Calculated properties

r2SCAN+rVV10 predicts that silver incorporated on the zinc sublattice (next to 1 W, 5 Zn and 8 Zr) in Zr4WZn3 (P4/mmm) (substituted fraction x = 1/12) has a substitution energy of 0.72 eV.
PET-MAD-S 1.6 (machine-learned potential) gives Hf substituting for Zr in ZrMnFeP2 (I-4m2) (1 in 5) a substitution energy of 0.27 eV.